Computed values

r2SCAN meta-GGA predicts that the neutral titanium vacancy (V_Ti) (site 2 of 2) in N7Nb3Ti4 [C2/m, #12] (42-atom supercell) has a near-Fermi-level density of states (DOS, window half-width ≈ 0.4 eV) of 0.351 states/eV per atom.